DFT results

Experiment gives MgO (Fm-3m) an ionisation energy of 6.7 eV (MIES). Within HSE06@PBE, wurtzite MgO(11$\bar{2}$0) surface (P6$_{3}$mc) (9.9 Å thick film) is found to have an ionization potential of 7.0 eV.